| Crystal | Case | Theory | Remark | lg(r$_{net}$ / s⁻¹) per site, competing pathways excluded, T = 150 °C | lg(r$_{net}$ / s⁻¹) per site, competing pathways excluded, T = 250 °C | lg(r$_{net}$ / s⁻¹) per site, competing pathways excluded, T = 350 °C | lg(r$_{net}$ / s⁻¹) per site, competing pathways excluded, T = 450 °C |
|---|---|---|---|---|---|---|---|
| amorphous HfO2 with 6.7 OH per nm² | reaction OH* + OctPO3H2 → C8H18O3P* + H2O (with further changes of bonds; OctPO3H2 = octylphosphonic acid), 2.39 nm² cell, gas at 10 Pa | transition-state theory on HSE06-D3(BJ)//r²SCAN+rVV10 | r2SCAN+rVV10 missed its lab check on sticking probabilities; a lower path may exist; no saddle was found; one patch of a glass that a learned potential made; other bonds change too; with estimated vibrations | 4.3 | 4.2 | 4.2 | 4.1 |